First-principles data

r²SCAN run on TiMoCrAl2C2 in No. 160 finished: D_calc = 5.23 g/cm3, ΔE vs. competing phases = 69 meV atom⁻¹, E_coh per atom = 5.58 eV atom⁻¹, Fermi-level density of states = 0.36 per eV per atom
r²SCAN run on Ta2IrPtGaGe in R3m finished: D_calc = 13.70 g/cm3, ΔE vs. competing phases = 6 meV atom⁻¹, E_coh per atom = 6.60 eV atom⁻¹